Crystal	Symmetry	Method	Shear modulus [GPa]	Young's modulus [GPa]	Poisson ratio	Density [g/cm³]	Hydrostatic bulk modulus [GPa]	Universal anisotropy index
NbIr7	Fm-3m	r²SCAN	225	557	0.24	20.6	354	0.26
Sc2RuAuC	P4/mmm	r²SCAN	69.9	181	0.30	8.32	138	1.4
RhPdZnSn	I-4m2	r²SCAN	38.1	106	0.39	10.6	166	2.7
Sc2Ag3	I4/mmm	r²SCAN	34.4	92.1	0.34	7.17	93.8	2.0
NbMn6Ge6	P6/mmm	r²SCAN	105	256	0.21	7.88	149	0.10
Y2ScCu3	P4/mmm	r²SCAN	39.1	101	0.29	5.89	80.9	0.01
Dy2Cu(SO4)2(TeO3)2	P-1	r²SCAN	36.7	91.5	0.25	5.54	58.7	0.69
Sc3InAl2	P4/mmm	r²SCAN	50.2	124	0.24	4.14	78.1	0.95
Ti2TeSe3	Pm	r2SCAN+rVV10	22.0	54.1	0.23	5.40	28.4	2.2
La4NiZn3	P4/mmm	r²SCAN	13.6	37.6	0.38	6.64	52.8	2.2
Er4Sb3	I-43d	r2SCAN+rVV10	35.5	92.4	0.30	9.33	77.4	0.24
Sc2IrIn8	P4/mmm	r²SCAN	28.8	76.8	0.33	8.15	76.7	0.25
TaFeCoAl	F-43m	r²SCAN	125	310	0.24	10.3	195	0.11
RuBrF3	Cmmm	r2SCAN+rVV10	14.6	36.0	0.23	4.78	16.3	2.7
Ti3Mn2Au	P4/mmm	r²SCAN	45.1	115	0.28	8.10	86.4	0.87
Ca2Zn3InGa4	P-4m2	r²SCAN	38.0	94.9	0.25	5.63	62.8	0.07